DFT results

reaction SiCl* → Cl* + Si* on Si-terminated tetragonal WSi2(112) precovered with 14.5 Si per nm², cell cross-section 1.24 nm^2 by harmonic transition-state theory on RPBE//rev-vdW-DF2 (remark: the surface itself rearranges; the layer rearranges into a lower form than its reference; the search may have missed a lower arrangement of the layer) -> log10 of the rate constant of the forward reaction in s⁻¹ at 200 °C 0.9, log10 of the rate constant of the forward reaction in s⁻¹ at 300 °C 2.9, log10 of the rate constant of the forward reaction in s⁻¹ at 400 °C 4.3
step ZrBr<sub>4</sub>* + SiI<sub>3</sub>* → ZrBr<sub>3</sub>* + SiBrI<sub>3</sub>* on the Si-terminated (021) facet of ZrSi<sub>2</sub> (axes c < a < b) by harmonic transition-state theory on RPBE//rev-vdW-DF2 (remark: only an estimate, as no saddle converged) -> log10 k<sub>fwd</sub> (s⁻¹ per site, unit coverages) at 200 °C 5.1, log10 k<sub>fwd</sub> (s⁻¹ per site, unit coverages) at 300 °C 6.7, log10 k<sub>fwd</sub> (s⁻¹ per site, unit coverages) at 400 °C 7.8
dissociation of adsorbed Hf(NH)F₂ into adsorbed HfNF₂ and H on the Hf/N-terminated HfN(100) surface by harmonic transition-state theory on optB88-vdW//rev-vdW-DF2 (remark: the same calculation in rev-vdW-DF2 missed its lab check on barriers; the barrier may be too low, as DFT didn't follow the whole path) -> log10 of the rate constant of the forward reaction in s⁻¹ at 200 °C 2.1, log10 of the rate constant of the forward reaction in s⁻¹ at 300 °C 3.8, log10 of the rate constant of the forward reaction in s⁻¹ at 400 °C 5.0, log10(k<sub>rev</sub>/s⁻¹) at 300 °C, per site at unit coverages 4.0
reaction SiH3CH3* → SiH2CH3* + H* on Si-terminated CoSi2(111) precovered with 2.7 Me-amd per nm², 1.49 nm² cell, Me-amd: N,N'-dimethylacetamidinate by harmonic transition-state theory on optB88-vdW//rev-vdW-DF2 (remark: the same calculation in rev-vdW-DF2 missed its lab check on clean surfaces' barriers; the layer rearranges into a lower form than its reference; the layer has a lower arrangement that the search missed; counts from the reactant's rearranged layer; the top may be too high, as its layer is in a higher form than the reactant's) -> log10 of the rate constant of the forward reaction in s⁻¹ at 200 °C -0.8, log10 of the rate constant of the forward reaction in s⁻¹ at 300 °C 1.2, log10 of the rate constant of the forward reaction in s⁻¹ at 400 °C 2.6